DFT results

At the PBE0 level, Al2 As3 Ga1 In3 Sb3 (P31m) shows a mixing energy relative to InGaAsSb and InAlAsSb in the P3m1 structure of 0.693 meV per atom.